First-principles data

DFT-r2SCAN gives NiSi2 [Fm-3m] (fluorite lattice, pulled along [111], free to deform laterally and in shear) a distance between the Si-Si neighbours that the load stretches most (at 12.5% tensile strain) of 2.955 Å, a distance between the Si-Si neighbours that the load stretches most (at 15% tensile strain) of 3.037 Å, a distance between the Si-Si neighbours that the load stretches most (at 17.5% tensile strain) of 3.124 Å, a distance between the Si-Si neighbours that the load stretches most (at 20% tensile strain) of 3.195 Å, a distance between the Si-Si neighbours that the load stretches most (at 22.5% tensile strain) of 3.269 Å and a distance between the Si-Si neighbours that the load stretches most (at 25% tensile strain) of 3.335 Å.